Simulation summary

boron diffusion along the Σ=5 (001) twist boundary of face-centred cubic Rh; PBEsol (remark: the same calculation in r2SCAN missed its lab check; may depend on the cell's width); activation energy including any defect formation (along [-130]) 1.47 eV
boron diffusion along the Σ11 (113)[1-10] symmetric tilt grain boundary in face-centered cubic iridium; r²SCAN (remark: this method missed its lab check); activation energy including any defect formation (along [1-10]) 2.16 eV; activation energy including any defect formation (along [33-2]) 2.63 eV; activation energy in the easiest direction minus the bulk's -0.24 eV; activation energy in the easiest direction minus the bulk's, plus the segregation energy -1.36 eV
migration of Hf atoms through the bulk ruthenium lattice; RPBE (remark: the same calculation in r2SCAN missed its lab check); activation energy including any defect formation 4.51 eV